Simulation summary

Formula & System & Method & Interatomic distance between bonded Cl and Nb atoms [angstrom] & Bond length between adsorbate Cl and surface Ru [angstrom] & Δz above the uppermost heavy atom of the adsorbate-free surface [angstrom] \\
\hline
bare Ru(0001) & Cl atom (bonded to Nb, and to Ru of the surface; one of 2 alike) of intact adsorbed NbCl5, coverage 0.99 per nm² & r2SCAN+rVV10 & 2.41 & 2.42 & 2.5 \\